Formula  Space group  Method  Result
Cu3HgI3  C2/m  r2SCAN+rVV10  magnetic moment 0.0 μB per atom
B20-type MnGe  -  DFT-r2SCAN  cell volume per atom 14 Å3/atom
SmAg2Zn3  P6/mmm  DFT-r2SCAN  minimum over directions of the r2SCAN phonon-limited resistivity ρ at 300 K 18.29 uOhm cm
SrY2S4  Pnma  r2SCAN+rVV10  splitting between the lowest and next conduction bands at the conduction band minimum 0.55 eV; minimum splitting between the top two valence bands near the VBM 0.06 eV; mh* along the lightest direction 0.49 mₑ; highest hole effective mass in any crystal direction 2.53 mₑ; energy separation between the VBM and the opposite-spin valence band edge 0.00 eV; vertical energy spacing from the valence band edge to the next band below 0.23 eV
MgV4O10  P-1  r2SCAN+U, with HSE06's ε∞  maximum zone-center phonon frequency with LO-TO splitting 1006 cm⁻¹; spectral width with ε′ < 0 between 770 and 1250 cm⁻¹ 54.6 cm⁻¹
Sc6S5  C2/m  isotropic Eliashberg theory in r2SCAN  superconducting critical temperature Tc (isotropic Migdal–Eliashberg, r2SCAN, with any spin–orbit coupling correction) 0.1 K
ordered AlSb0.5As0.5 (211) surface  I-42d  DFT-r2SCAN  surface energy γ 0.8 J m-2
BiGaO3  Pcca  an optimally tuned hybrid (PBE-based, with a spin-orbit correction)  theoretical Eg^dir − Eg (optimally tuned hybrid) 0.05 eV
TlPrTe2  R-3m  DFT-r2SCAN  enthalpy of formation -1.3 eV per atom
RbLuMgS3 (130) surface  Cmcm  DFT-r2SCAN  surface energy γ 0.4 J m-2
CrB-type NbB  Cmcm  DFT-r2SCAN  phonon-limited resistivity at 300 K along the most conductive direction (r2SCAN, with any spin-orbit correction) 8.37 uOhm cm
A15 Mo3Ga (111) surface  -  DFT-r2SCAN  surface energy γ 3.1 J m-2